Calculated properties

An In atom (neighbours O at 2.06, 2.14 and 2.17 Å; H at 1.78 and 2.20 Å; nearest metal In at 3.35 Å; 1.78 Å from the defect) at an O vacancy holding two H (charge 0; as two H on metals; the missing O was bonded to 4 In; nearest metals In at 2.0 Å, In at 2.1 Å, In at 2.9 Å, In at 3.2 Å and In at 3.6 Å) in In2O3 with an amorphous structure was studied in HSE06 on r2SCAN geometries (remark: such values missed their lab check, which had only other elements; a learned potential made the glass; the structure isn't a minimum in HSE06), where its ¹¹⁵In NQCC (C_Q) equals 221 MHz and its EFG asymmetry parameter η equals 0.65.
An In atom (bonded to 6 O at 2.04 to 2.29 Å) in amorphous InGaZnO_x (In/Ga/Zn molar ratio 3/1/2) (undefected host, quenched structure no. 7) was studied in LAK on r2SCAN geometries (remark: such values missed their lab check, which had only other elements; a learned potential made the glass), where its ¹¹⁵In NQCC (C_Q) equals -267 MHz.
Within HSE06 on r2SCAN geometries, an In atom (with a share of the trapped electrons; neighbours O at 2.17 and 2.26 Å; nearest metal Zn at 3.33 Å; 3.12 Å from the defect) at interstitial H (charge -1; as a hydroxyl; nearest metals Ga at 2.5 Å, Zn at 2.7 Å, In at 2.8 Å, In at 3.1 Å and In at 3.1 Å) in InGaZnO4 (amorphous, low density, 4.75 g/cm³) (remark: such values missed their lab check, which had only other elements; a learned potential made the glass; metals trap two of the electrons, and in HSE06 such forms are almost never as stable as charge +1; includes a lasting rearrangement of the glass; the sign means little, as η is near 1) is found to have a ¹¹⁵In NQCC (C_Q) of -332 MHz and an EFG asymmetry parameter η of 0.96.
An In atom (bonded to 6 O at 2.12 to 2.20 Å) in amorphous In-Ga-Zn oxide (In:Ga:Zn = 10:1:1) (defect-free, quenched sample 1) was studied in HSE06 on r2SCAN geometries (remark: such values missed their lab check, which had only other elements; a learned potential made the glass), where its ¹¹⁵In NQCC (C_Q) equals 117 MHz.